Calculated properties

## Mo2V2S5Te3 (Cm), Sb substituting for Te (site 3 of 3), 1 in 6
rVV10 results
density of states within about 0.4 eV of the Fermi energy: 0.566 states/eV per atom

## WTlOBr4 (C2/m)
rev-vdW-DF2 results
remark: doubtful: it relaxed to a cell whose proportions differ from the given one's by over 8%
density of states within about 0.4 eV of the Fermi energy: 0.586 states/eV per atom